First-principles data

At the r2SCAN with HSE06's shift level, amorphous Al17Si11.3Y9.4O62.3 (remark: a learned potential made the glass) shows a calculated Tauc gap of 6.31 eV and a refractive index at 633 nm of 1.690.
According to r2SCAN with HSE06's shift, amorphous C50Si22B15N13 at 3.073 g/cm³ (remark: a learned potential made the glass; this method failed a lab check: refractive index) has a refractive index at 633 nm of 2.800.
According to DFT (r2SCAN), amorphous Si22.6K12.1B5.6O59.7 (remark: a learned potential made the glass) has a static dielectric constant of 5.56.
At the r2SCAN+rVV10 level, amorphous Si–Al–B–O–N (21.5 at.% Si, 8.4 at.% Al, 8.4 at.% B, 48 at.% O and 13.6 at.% N) (remark: a learned potential made the glass) shows a density of 2.423 g/cm³, a Young's modulus of 94.4 GPa, a mean coordination of the cations of 3.78, a mean bond length of 1.643 Å and a formation energy of -2.44 eV/atom.
According to r2SCAN+rVV10, amorphous B45N45H10 at 3.070 g/cm³ (remark: a learned potential made the glass) has a Young's modulus of 530 GPa, a mean coordination of 3.75, a mean bond length of 1.540 Å, a formation energy of -0.803 eV/atom and a pressure of 16 GPa.
At the hybrid DFT (HSE06) level, amorphous La15.6Si14.5Al7.1O62.9 (remark: a learned potential made the glass) shows a calculated gap with tail states of 5.61 eV.
According to DFT (r2SCAN), amorphous C35Si25B20N20 at 2.934 g/cm³ (remark: a learned potential made the glass) has a static dielectric constant of 11.9.
At the DFT (r2SCAN) level, amorphous Si20.8K10.4Na6.2Ge4.2O58.3 (remark: a learned potential made the glass) shows a static dielectric constant of 6.05.
At the r2SCAN with HSE06's shift level, amorphous GeTeSe (atomic ratio Ge:Te:Se = 33:20:47) (remark: a learned potential made the glass; this method failed a lab check: Tauc gap, between like materials) shows a calculated Tauc gap of 1.15 eV.
At the DFT (r2SCAN) level, amorphous TiZrPt (atomic ratio Ti:Zr:Pt = 42:32:26) (remark: a learned potential made the glass) shows a density of 8.942 g/cm³, a mean coordination of 12.4, a mean bond length of 2.981 Å and a formation energy of -0.516 eV/atom.
According to r2SCAN with HSE06's shift, amorphous Hf24Ta8O68 (remark: a learned potential made the glass) has a calculated Tauc gap of 5.03 eV and a refractive index at 633 nm of 2.110.
According to r2SCAN+rVV10, amorphous Ge10.6Ga8.8Zn8.8W7.1O64.6 (remark: a learned potential made the glass) has a density of 5.213 g/cm³, a Young's modulus of 61.5 GPa, a mean coordination of the cations of 4.49, a mean bond length of 1.867 Å and a formation energy of -1.89 eV/atom.
At the r2SCAN with HSE06's shift level, amorphous Ge2As5Te3 (remark: a learned potential made the glass) shows a refractive index at 1550 nm of 4.332.
According to DFT (r2SCAN), amorphous La–Zr–O–N (20.5 at.% La, 20.5 at.% Zr, 33 at.% O and 25.9 at.% N) (remark: a learned potential made the glass) has a static dielectric constant of 27.2.
According to r2SCAN with HSE06's shift, amorphous SbTeSe (atomic ratio Sb:Te:Se = 16:76:8) (remark: a learned potential made the glass) has a refractive index at 1550 nm of 4.870.
At the r2SCAN+rVV10 level, amorphous GeSeS (atomic ratio Ge:Se:S = 50:5:45) (remark: a learned potential made the glass) shows a density of 3.773 g/cm³, a Young's modulus of 34.7 GPa, a mean coordination of 2.99, a mean bond length of 2.375 Å and a formation energy of -0.162 eV/atom.